hcp-Ru STGB (10-11)[1-210] with Co solute, substituted for Ru where the boundary is most open, one solute atom per 0.66 nm² of grain boundary / r2SCAN (remark: this method missed its lab check) / segregation energy from substitutional solution in bulk ruthenium (negative when the solute is bound) 0.10 eV